Computed values

At the HSE06 level, VHfS4 in I-4 (spins alternating (110) planes) shows a largest spin moment on one atom of 1.021 μB.
At the HSEsol level, RuSn2ZrBa4O12 in No. 166 shows a largest spin moment on one atom of 1.545 μB.
At the r2SCAN+D3(BJ)-ATM level, RuKO3 in No. 14 (+0.5% biaxial strain in the (001) plane) shows a largest spin moment on one atom of 0.483 μB.
At the r2SCAN level, LiGdS2 in No. 166 (on the lattice of GdInS2) shows a largest spin moment on one atom of 6.771 μB.
According to HSE06, AlCoRuZr in No. 216 (on the lattice of ZrRuCoGa) has a largest spin moment on one atom of 0.001 μB.
According to optB86b-vdW, Zr2FeZn3 in P63/mmc (remark: doubtful) has a largest spin moment on one atom of 1.401 μB.
According to HSE06, Rh2LaO6 in No. 162 (+2.4% biaxial strain in the (10-10) plane, other dimensions held) has a largest spin moment on one atom of 0.783 μB.
At the GAM level, PbNiK2O4 in No. 10 (spins ferromagnetic) shows a largest spin moment on one atom of 1.503 μB.
According to HSE06, MoO2 in No. 12 has a largest spin moment on one atom of 1.998 μB.
At the LDA level, MnSbS2Br in C2/m (-3% biaxial strain in the (001) plane) shows a largest spin moment on one atom of 4.632 μB, an energy relative to the unstrained cell of 13.79 meV/atom and a mean in-plane stress, positive in tension of -3.550 GPa.
According to LDA, MoPbF6 in No. 149 (+3% uniaxial strain along [0001]) has a largest spin moment on one atom of 1.623 μB.
According to PBEsol+SOC, UOS in No. 129 has a largest spin moment on one atom of 1.493 μB and a largest orbital moment on one atom, in size of 2.007 μB. Measurements on it find an ordered moment of 1.9 μB (for U, 4.2 K).
At the HSE06 level, SrRuTeO6 in P312 (-0.75% biaxial strain in the (0001) plane) shows a largest spin moment on one atom of 1.331 μB, an energy relative to the unstrained cell of 1.521 meV/atom and a mean in-plane stress, positive in tension of -2.329 GPa.
According to HSEsol, CrRaSeO6 in No. 149 (at 6 GPa) has a largest spin moment on one atom of 2.206 μB.
According to r2SCAN, RhMgF6 in No. 148 has a largest spin moment on one atom of 0.729 μB.
According to rev-vdW-DF2+U, FeMn3Ge2F12 in No. 5 has a largest spin moment on one atom of 4.679 μB.
At the PBEsol+SOC level, CoIrSc4 in No. 123 shows a largest spin moment on one atom of 0.662 μB and a largest orbital moment on one atom, in size of 0.029 μB.
According to PBEsol, Cu4AgDy in No. 216 (-1% biaxial strain in the (111) plane) has a largest spin moment on one atom of 4.768 μB and a mean in-plane stress, positive in tension of -1.958 GPa.
At the r2SCAN level, L12 PtNi3 in Pm-3m (+2.4% shear strain between [110] and [001]) shows a largest spin moment on one atom of 0.852 μB.
At the HSE06 level, CaSb2RuO6 in No. 146 (-3% uniaxial strain along [0001]) shows a largest spin moment on one atom of 1.337 μB.
At the BEEF-vdW level, VIn2F6 in No. 12 (spins alternating (001) planes) shows a largest spin moment on one atom of 1.073 μB.
According to r2SCAN, Ni2LaS4 in No. 88 (spins ferromagnetic) has a largest spin moment on one atom of 0.446 μB.
At the PBEsol+U level, ULi3O4 in No. 47 shows a largest spin moment on one atom of 0.834 μB.
At the PBEsol+U level, Ag2Cu2O3 in I41/amd (remark: doubtful) shows a largest spin moment on one atom of 0.643 μB.
At the v2-sregTM level, IrMn2O4 in No. 74 (Imma order with 46% unlike pairs) (remark: not the ground state) shows a largest spin moment on one atom of 4.382 μB.
According to r2SCAN, TiYF6 in No. 225 (+1% biaxial strain in the (110) plane) has a largest spin moment on one atom of 0.903 μB.
According to HSE06, Ag2Cr3NbS8 in R-3m (spins parallel) has a largest spin moment on one atom of 3.027 μB.
At the r2SCAN+rVV10 level, C14H24N2NiO15P4 in C2/c (at 2 GPa) shows a largest spin moment on one atom of 1.677 μB.
At the PBEsol0 level, RuAgF6 in R-3 shows a largest spin moment on one atom of 2.253 μB.
At the LDA level, VHfF6 in No. 225 shows a largest spin moment on one atom of 2.175 μB.
At the PBE+U level, K2Fe2Si2O7 in P-31m shows a largest spin moment on one atom of 3.780 μB.
At the HSE06 level, CrLi2NaF6 in No. 148 (on the lattice of NaLi2MoF6) shows a largest spin moment on one atom of 2.873 μB.